First-principles data

| compound | symmetry | functional | ρ [g/cm3] | decomposition energy (negative if stable) [meV atom⁻¹] |
|---|---|---|---|---|
| LiVMoCl6 | P312, #149 | r2SCAN+U+rVV10 | 3.07 | 44 |